| Formula | Case | Method | Remark | Electronic adsorption energy ΔE_ads, exothermic negative [eV] |
|---|---|---|---|---|
| PF5 adsorbed on α-cristobalite SiO2(101) with 4.9 single silanols per nm² | coverage 0.61 per nm², intact | r²SCAN+rVV10 | this method missed its lab check; at best metastable, as a reacted form is lower in r2SCAN+rVV10 | -0.60 |